DFT results

Compound & Space group & System & Functional & Near-Fermi-level density of states (DOS, window half-width ≈ 0.2 eV) [states/eV per atom] \\
\hline
intermetallic Ti2WRh & - & thin (110)-oriented layer, approximately 9 Å thick & r²SCAN & 1.012 \\
intermetallic Zr2RhNi6(001) surface & C2/m, #12 & thickness t = 6.0 Å & BEEF-vdW & 1.604 \\
Ta2Ge (tantalum germanide) & Pnma, #62 & (100) face, thickness t = 6.8 Å & HSE & 0.465 \\
WSnS2Te2 & Cm & sheet, 1 layer & r²SCAN & 0.368 \\